Computed values

## otherwise H-covered Si(110), reaction Br* + H* → HBr(g) (recombinative desorption) at two bonded surface atoms (Ge-Br and Ge-H), 1.25 nm² cell
HSE06-D3(BJ)//r²SCAN+rVV10 with a CCSD(T) cluster correction results
remark: r2SCAN+rVV10 missed its lab check on barriers
energy barrier: 2.19 eV
ΔE‡_rev (adsorbed products): 0.11 eV
overall energy barrier including desorption (largest rise from any state to a later one): 2.42 eV

## β-phase Si3N4 (0001) surface functionalized with NH2 at 6.0 groups/nm² and NH at 6.0 groups/nm², etch step (*N)2(*NH)SnF + HF(g) + H2O(g) → (*N)2SnF2···*NH2 + H2O(g) (HF adding across the Sn-N back bond (to *NH), with H2O as the proton's relay; Sn in place of the reacting Si atom), simulation box with 1.50 nm² in-plane area
HSE06-D3(BJ)//r²SCAN+rVV10 with a ωB97M-V cluster correction results
remark: r2SCAN+rVV10 missed its lab check on barriers; a lower path may exist
forward barrier from the adsorbed state: 1.15 eV
ΔETS vs. isolated reactants: -0.07 eV
ΔE‡_rev (adsorbed products → TS): 1.50 eV

## Si(100) 2×1 with both atoms of every dimer bearing one H, etch step (*O)(*Si)(*SiH)SiF + HF(g) → (*O)(*Si)SiF2 + *SiH2 (HF breaking the Si-Si dimer bond; O inserted in one of its back bonds), periodic surface cell, 1.18 nm² in area
ωB97M-V//r²SCAN+rVV10 results
remark: r2SCAN+rVV10 missed its lab check on barriers
activation energy Ea, referenced to the adsorbed state: 1.67 eV
ΔETS (relative to the separated reactants): 1.31 eV
reverse barrier: 3.30 eV

## bare TiN(100) slab, reaction PhCOOH → C7H5O2* + H* (by O-H scission, with the H going to the surface's N; PhCOOH = benzoic acid), 1.16 nm² of surface per supercell
RPBE//r²SCAN+rVV10 results
remark: r2SCAN+rVV10 missed its lab check on barriers; a structure isn't fully relaxed; the path was followed in a higher electronic state
activation energy Ea referenced to the adsorbed state: 0.18 eV
saddle-point energy relative to the isolated reactants: 0.50 eV

## clean GaAs(001)-c(4×4)α, reaction CBr4(g) → CBr3* + Br* (dissociative adsorption; CBr3 goes to the As atom and Br to the Ga atom) at the two atoms of one dimer (bare Ga and bare As), the dimer is the middle one of its block, 1.28 nm² cell
rev-vdW-DF2//r²SCAN+rVV10 results
remark: r2SCAN+rVV10 missed its lab check on barriers
Ea (relative to the adsorbed state): 0.27 eV
energy of the transition state above the separated reactants: -0.44 eV
reverse barrier: 1.39 eV
overall kinetic barrier (largest cumulative energy climb between any state and a later one): 0.27 eV

## Cu2O(100) slab with 5.6 bridge-bonded OH per nm² (native Cu oxide model), reaction C4H9S* + H2O → BuSH + OH* at a full inhibitor layer of butanethiol (bound by BuSH + OH* → C4H9S* + H2O; 5.6 per nm²), 1.43 nm² of surface per supercell
HSE06-D3(BJ)//r²SCAN+rVV10 results
remark: r2SCAN+rVV10 missed its lab check on layers' densities and losses
activation energy Ea referenced to the adsorbed state: 2.29 eV
saddle-point energy relative to the isolated reactants: 2.16 eV
net reaction energy with reactants and products at infinite separation: 1.57 eV

## amorphous HfAl2O5, reaction Al-O + NH3 → Al-NH2 + H-O of one molecule with one Al-O bond, at the bond with the lowest transition state found
r²SCAN on r²SCAN+rVV10 geometries results
remark: barely checked against measurements; a learned potential made the glass; probably about 0.2 eV too low, to judge by coupled cluster on molecules; the search is unsure in glasses with a metal; includes the molecule's move from another atom, where it may react more easily
reaction barrier measured from the molecule's most stable state beside the bond: 0.32 eV

## fluorinated rutile GeO2(110) surface with 5.6 terminal and 5.6 bridging F atoms per nm², etch step *GeF + *O + HF(g) + H2O(g) → *GeF-F + *O-H + H2O(g) (HF splitting its H-F bond over GeF and O, with H2O as the proton's relay), periodic surface cell, 1.07 nm² in area
HSE06-D3(BJ)//r²SCAN+rVV10 results
remark: not checked against measurements; a higher saddle may lie on the way; other bonds change too; sensitive to the slab's thickness
activation energy Ea, referenced to the adsorbed state: 1.94 eV
ΔETS (relative to the separated reactants): 1.12 eV
ETS − E_intermediate for the reverse step: 0.13 eV
overall barrier including desorption (largest rise from any state to a later one): 1.99 eV

## H/Ge(110), reaction PH3(g) + H* → PH2* + H2(g) (exchange with a surface group; the two bonds swap partners) at a surface Ge atom, slab model with a 1.36 nm² lateral cell
HSE06-D3(BJ)//r²SCAN+rVV10 results
remark: not checked against measurements
Ea (relative to the adsorbed state): 2.13 eV
energy of the transition state above the separated reactants: 1.92 eV
ΔE‡_rev (adsorbed products): 2.35 eV
overall energy barrier including desorption (largest rise from any state to a later one): 2.13 eV

## bare AlN(10-10) slab, etch step *AlCl + HCl(g) → *AlCl-Cl + H (on 1 N) (HCl splitting its H-Cl bond; once the site has reacted with 1 HCl), simulation box with 0.93 nm² in-plane area
rev-vdW-DF2//r²SCAN+rVV10 results
remark: not checked against measurements; a barrierless path may exist; a higher saddle may lie on the way; the saddle covers only a later part of the step
activation energy Ea referenced to the path's starting point: 0.26 eV
ΔETS vs. isolated reactants: -2.74 eV

## dried amorphous SiO2, with strained, exposed Si and 1.4 free OH per nm², reaction SiH3Me → SiH2Me* + H* (opening one of the surface's Si-O bonds; SiH3Me = methylsilane), 1.45 nm² cell
HSE06-D3(BJ)//r²SCAN+rVV10 results
remark: r2SCAN+rVV10 missed its lab check on barriers; one patch of a glass that a learned potential made; the slab has a lower form
activation energy Ea referenced to the adsorbed state: 0.30 eV
saddle-point energy relative to the isolated reactants: -0.23 eV

## a-HfO2 with 6.7 OH/nm², reaction O-H* + ZrCl4 → O-ZrCl3* + HCl (first ligand exchange), slab model with a 1.19 nm² lateral cell
rev-vdW-DF2//r²SCAN+rVV10 results
remark: r2SCAN+rVV10 missed its lab check on barriers; one patch of a glass that a learned potential made; the saddle may be that of another motion
Ea (relative to the adsorbed state): 1.13 eV
energy of the transition state above the separated reactants: -1.16 eV
ΔE‡_rev (adsorbed products): 0.02 eV
overall energy barrier including desorption (largest rise from any state to a later one): 1.13 eV

## hydroxylated h-La2O3(0001) with 10.0 OH/nm², reaction O-H* + AlMe2Cl → O-AlMeCl* + CH4 (first ligand exchange), slab model with a 1.20 nm² lateral cell
r²SCAN+rVV10 results
remark: this method missed its lab check on barriers; a higher saddle may lie on the way; a lower path may exist
Ea (relative to the adsorbed state): 0.91 eV
energy of the transition state above the separated reactants: -1.91 eV
ΔE‡_rev (adsorbed products): 2.02 eV

## amorphous TiO2 with 4.1 OH per nm², reaction Mo(cht)(CO)3 → Mo(cht)(CO)2* + CO (Mo(cht)(CO)3 = tricarbonyl(cycloheptatriene)molybdenum), 1.46 nm² cell
optB88-vdW//r²SCAN+rVV10 results
remark: r2SCAN+rVV10 missed its lab check on barriers; one patch of a glass that a learned potential made
activation energy Ea referenced to the adsorbed state: 1.66 eV
saddle-point energy relative to the isolated reactants: 0.47 eV

## otherwise bare Si(001)-(2×1) with one P atom immediately beneath the site, reaction Cl* + H* → HCl(g) (recombinative desorption) at neighbouring atoms of two dimers in one row (Si-Cl and Si-H), slab model with a 2.36 nm² lateral cell
r²SCAN+rVV10 results
remark: this method missed its lab check on barriers; no saddle was found
energy barrier: 2.93 eV

## HfF4(100) surface, ligand transfer F* + B(CH3)3 → CH3* + BF(CH3)2, which hands CH3 to a top Hf atom (originally bonded to 6 F), periodic surface cell, 1.52 nm² in area
r²SCAN+rVV10 results
remark: this method missed its lab check on barriers
activation energy Ea, referenced to the adsorbed state: 0.43 eV
ΔETS (relative to the separated reactants): 0.01 eV
barrier for the reverse step, starting from the adsorbed products: 0.19 eV
overall barrier including desorption (largest rise from any state to a later one): 1.12 eV